When Ag diffusing by the vacancy mechanism in Pd₂Si (#189) (on Pd's site, paired with a vacancy of Pd) is calculated with optB86b-vdW on r²SCAN geometries (remark: the same calculation in r2SCAN missed its lab check), the activation energy of diffusion at a fixed vacancy concentration is 1.29 eV.

We ran DFT (r2SCAN) on K diffusing by the vacancy mechanism in NiAl (#221) (on Ni's site, paired with a vacancy of Ni) (remark: this method missed its lab check; may not be converged with the cell's size; an upper bound) and found that its activation energy of diffusion at a fixed vacancy concentration is 2.59 eV.

We ran optB86b-vdW on r²SCAN geometries on Y diffusing by the vacancy mechanism in MoC (#187) (on Mo's site, paired with a vacancy of Mo) (remark: the same calculation in r2SCAN missed its lab check) and found that its activation energy of diffusion at a fixed vacancy concentration is 2.35 eV.

We ran RPBE on r²SCAN geometries on Sc diffusing by the vacancy mechanism in TiSi₂ (#70) (on Ti's site, paired with a vacancy of Ti, axes a < b < c) (remark: the same calculation in r2SCAN missed its lab check; an upper bound) and found that its activation energy of diffusion at a fixed vacancy concentration is 3.57 eV.